First-principles data

crystal; case; functional; remark; result
p(2×2) asymmetric-dimer reconstruction of clean Si(100); "N atom (bonded to 2 C and Ti; one of 2 alike) of intact adsorbed Ti(NMe2)4, coverage 0.85 per nm²"; r²SCAN ΔSCF on r²SCAN+rVV10 geometries; "not checked against measurements; partly dissociated, with a bond stretched by over 18%"; "N 1s photoemission binding-energy shift ΔE_b from the N site bonded to 2 C and Ti in an isolated TDMAT molecule 0.27 eV; initial-state part of the N 1s shift (relative to N bonded to 2 C and Ti in gaseous Ti(NMe2)4) 2.09 eV; final-state (screening) part of the N 1s shift (relative to N bonded to 2 C and Ti in gaseous Ti(NMe2)4) -1.82 eV"
an isolated pair of neutral Sc and Xe atoms; lowest electronic state found, head-on collision, by centre-of-mass energy; scalar-relativistic ωB97M-V; not checked against measurements; "turning-point distance for a collision energy of 1 eV 2.591 Å; turning-point distance for a collision energy of 3 eV 2.229 Å; turning-point distance for a collision energy of 10 eV 1.865 Å; turning-point distance for a collision energy of 30 eV 1.533 Å; turning-point distance for a collision energy of 100 eV 1.177 Å; turning-point distance for a collision energy of 300 eV 0.882 Å"